Calculated properties

Calculations on C4H12Br4CuN2 (C2/c) (at 6 GPa) with HISS yield a theoretical electronic band gap of 2.44 eV.

With r²SCAN, we obtain for Mn3Nb2Ti (P4/mmm) (uniaxial [001] strain of +1.2%) a total magnetic moment per atom of 0.08 μ_B/atom.

Calculations on MoCs3O3H3 (R3) (uniaxial [1-100] strain of -1%) with HSE06+BSE yield a ground-state direct-exciton binding energy of 1.801 eV and an optical gap (lowest bright exciton) of 2.781 eV.

With EAM (force field), we obtain for AgAu (I4_1/amd) (starting space group Fddd) an elastic tensor component C44 of 53.20 GPa, a relative total energy (I41/amd phase taken as zero) of 0.000 meV atom⁻¹, a ν_VRH of 0.387, a polycrystalline longitudinal sound velocity of 3.493 km s⁻¹, an aggregate shear-wave velocity VS of 1.499 km s⁻¹ and a Debye temperature from elastic constants of 197.2 K.

With HSE06, we obtain for BiRbCl6 (R-3m) a theoretical electronic band gap of 1.83 eV.

With PBEsol, we obtain for Ga5Mn2Ti (I4/mmm) a mean density of states in a window of roughly ±0.2 eV centred on EF of 0.427 states/eV per atom, a spin polarisation of the electronic states near the Fermi level of -2.94 % and a largest on-site spin moment of 2.331 μB.

With r2SCAN+D3(BJ), we obtain for Sc2Cu2YTe2O4 (I4/mmm) (at the lattice parameters of YCu2Bi2Te2O4) an average nearest-neighbour interatomic distance of 2.311 angstrom and a mean distance between the scandium site and the 4 closest atoms of 2.078 angstrom.

With r2SCAN+D3(BJ), we obtain for MoNbTaZrS8 (Pmm2) an enthalpy of formation of -1.28 eV atom⁻¹.

Calculations on MoSe3 (Cmcm) with LDA yield a mean density of states in a window of roughly ±0.2 eV centred on EF of 0.513 states/eV per atom.

Calculations on IrRuNb2O8 (Imm2) (+0.5% equibiaxial strain in (001)) with HSE06 yield a total magnetic moment per atom of 0.08 μ_B/atom.

With rVV10, we obtain for C16H22Br6F2N2Sn (P-1) a polycrystalline shear modulus in the Voigt-Reuss-Hill approximation of 3.53 GPa, a Hill-averaged Young's modulus of 9.70 GPa and a ν_VRH of 0.374.

With r2SCANh, we obtain for Al3BAs4 (Cm) (at the lattice parameters of Ga3BAs4) a theoretical electronic band gap of 1.58 eV.